Calculated properties

At the r²SCAN level, the (100) surface of Ti6C2N (space group P42/mnm) (5.0 Å film) shows a work function of 3.07 eV.
At the WC level, the (10-11) surface of RuNi2Cu2 (space group R-3m) (8.8 Å film) shows a work function of 4.62 eV.
At the HSE06 level, tetragonal MgScZr(110) (space group I4mm) (11.3 Å film) shows a work function of 3.43 eV.
At the optB88-vdW level, a sheet of NbWMoSe6 (space group Cm) (1 layer) shows a work function of 5.50 eV.
According to HSE06, the (010) surface of Y2IrNi (space group Amm2) (7.7 Å film) has a work function of 3.23 eV.
According to PBEsol, tetragonal TaNb4Mn5(101) (space group P4/mmm) (5.9 Å film) has a work function of 3.97 eV.
According to LDA, monoclinic Mo3IrPt2(001) (space group P2/m) (13.3 Å film) has a work function of 5.20 eV.
According to rMS-RPBEl, the (100) surface of GeSiC2 (space group Ama2) (13.2 Å film) has a work function of 4.57 eV.
At the HSE06 level, tetragonal Ag2Cu(001) (space group P4/nmm) (11.1 Å film) (remark: doubtful) shows a work function of 4.07 eV.
According to r²SCAN, the (11-20) surface of SrMgAg2Ga2 (space group P-3m1) (9.0 Å film) has a work function of 3.67 eV.
According to r²SCAN, trigonal Y2ZnGa3(11-20) (space group P3m1) (6.5 Å film) has a work function of 4.09 eV.
At the r²SCAN level, a (010) slab of Y6C2NTe3 (about 11 Å thick ({11-20} on the underlying hexagonal axes), with Se for the outermost Te) shows a work function of 2.98 eV.
According to HSE06, L12 PtNi3(311) (6.5 Å film) (remark: doubtful) has a work function of 4.40 eV.
At the HSE06 level, orthorhombic La2RhSn4(110) (space group Amm2) (8.1 Å film) shows a work function of 3.54 eV.
At the HSE06 level, tetragonal CaIr2In7(100) (space group I4/mmm) (4.6 Å film) shows a work function of 3.76 eV.
At the PBEsol level, tetragonal Y4NbN5(110) (space group I4) (5.3 Å film) shows a work function of 2.48 eV.